First-principles data

AuCoS2 (space group R-3m), (10-10) surface, 5.7 Å film / PBEsol / γ_surf: 1.06 J m-2
AlZnCuPd, film with its surfaces parallel to the (110) planes, ca. 11 Å thick, outermost aluminum exchanged for gallium / HSEsol / work function φ: 4.84 eV